DFT results

* Tm2Ba3O5F2 (space group I4/mmm, No. 139): r2SCAN mean atomic volume 17.5 Å³ per atom
* AlInSrTe4 (space group P4/nbm, No. 125): r2SCAN+rVV10 mean atoms-in-molecules (AIM) basin volume for Sr 21.3 Å³, mean atoms-in-molecules (AIM) basin volume for In 22.6 Å³, mean atoms-in-molecules (AIM) basin volume for Al 8.1 Å³, mean atoms-in-molecules (AIM) basin volume for Te 46.6 Å³
* LaRh2Sn2 (space group P4/nmm): r2SCAN real relative permittivity (n² − k²) at 633 nm 0.50, imaginary part of the dielectric function at 633 nm 14
* AuV3N (space group Cmmm, No. 65): r2SCAN average V Bader charge 1.14 e, average Au Bader charge -1.58 e, average N Bader charge -1.85 e